Calculated properties

ωB97M-V//ωB97X-D3(BJ) run on removal of one neutral bromine atom from gaseous OsBr4⁻ to leave OsBr3⁻ (remark: not checked against measurements) finished: dissociation energy at 0 K = 2.93 eV
ωB97M-V//ωB97X-D3(BJ) run on removal of one neutral fluorine atom from gaseous RuF(CO)4⁻ to leave Ru(CO)4⁻ (remark: not checked against measurements; far from the other functionals) finished: dissociation energy at 0 K = 4.38 eV
ωB97M-V//ωB97X-D3(BJ) run on the gas-phase dissociation Al(tBu)Cl2⁺ → AlCl2 + tBu⁺ (remark: not checked against measurements) finished: dissociation energy at 0 K = 1.04 eV
ωB97M-V//ωB97X-D3(BJ) run on gas-phase dissociation nBuOH⁺ (rearranged) → CH3CH2CH2CH2O⁺ (rearranged) + H, parent molecule: 1-butanol (remark: not checked against measurements) finished: dissociation energy at 0 K = 0.95 eV
ωB97M-V//ωB97X-D3(BJ) run on the gas-phase dissociation MoCl3(NEtMe)⁻ → MoCl3⁻ + NEtMe (remark: not checked against measurements) finished: dissociation energy at 0 K = 2.51 eV
ωB97M-V//ωB97X-D3(BJ) run on the gas-phase dissociation ZnCl(NiPr2)⁺ → ZnCl + NiPr2⁺ (rearranged) (remark: not checked against measurements) finished: dissociation energy at 0 K = 0.59 eV
ωB97M-V//ωB97X-D3(BJ) run on gas-phase Ge–H bond cleavage in GeH⁻ yielding Ge⁻ + H (remark: not checked against measurements) finished: dissociation energy at 0 K = 2.71 eV
ωB97M-V//ωB97X-D3(BJ) run on gas-phase dissociation WF5(OiPr)⁻ → WF4(OiPr) + F⁻ (remark: not checked against measurements) finished: dissociation energy at 0 K = 4.06 eV
ωB97M-V//ωB97X-D3(BJ) run on gas-phase dissociation Ru(allyl)Cl(CO)⁻ → RuCl(CO) + allyl⁻ (remark: not checked against measurements; a ground state's spin is unsure) finished: dissociation energy at 0 K = 4.39 eV
ωB97M-V//ωB97X-D3(BJ) run on gas-phase dissociation ZnCl(NEt2)⁺ → ZnCl + NEt2⁺ (rearranged) (remark: not checked against measurements) finished: dissociation energy at 0 K = 0.37 eV
ωB97M-V//ωB97X-D3(BJ) run on gas-phase dissociation WO2Me⁻ → W(O)Me + O⁻ (remark: not checked against measurements) finished: dissociation energy at 0 K = 7.84 eV
ωB97M-V//ωB97X-D3(BJ) run on gas-phase dissociation ZnEtPh⁻ → ZnPh⁻ + C2H5 (remark: not checked against measurements; the ion is at best metastable) finished: dissociation energy at 0 K = 1.44 eV